## rhombohedral Zr2InC in #166
hybrid DFT (HSE06) results
DOS near EF (about ±0.2 eV): 0.239 states/eV per atom
average electron speed at the Fermi level: 6.848 10⁵ m/s

## monoclinic HfMo2O8 in #15, -1% biaxial strain parallel to (001)
PET-MAD-S 1.6 (machine-learned potential) results
strain energy: 1.653 meV atom⁻¹
average of the two in-plane principal stresses (tension taken as positive): -2.100 GPa